{"compound": "Ca-Sc-Pd compound CaSc2Pd3", "space_group": "P4/mmm, No. 123", "method": "SevenNet-l3i5 (machine-learned potential)", "remark": "without LO-TO splitting", "highest zone-center phonon frequency [cm-1]": 230}
{"compound": "rubidium indium thallium selenide RbIn2TlSe4", "space_group": "P-6m2, No. 187", "system": "-2% biaxial strain parallel to (10-10)", "method": "r2SCAN", "remark": "without LO-TO splitting", "highest zone-center phonon frequency [cm-1]": 210}
{"compound": "ordered Zr4Al0.5Ga0.5", "space_group": "P4/m, No. 83", "method": "HSE06", "remark": "without LO-TO splitting", "highest zone-center phonon frequency [cm-1]": 238}
{"compound": "Sc-Pt-In compound Sc3PtIn2", "space_group": "P4/mmm, No. 123", "method": "BLYP", "remark": "without LO-TO splitting", "highest zone-center phonon frequency [cm-1]": 229}